When CsCl-type SnSb (space group Pm-3m) is calculated with SCAN, the density of states within about 0.2 eV of the Fermi level is 0.562 states/eV per atom and the energy relative to the P6/mmm structure is 110.4 meV/atom.
When GaSb3SeTe5 (space group Pm) is calculated with DFT-LDA, the volume is 28.7 Å³/atom.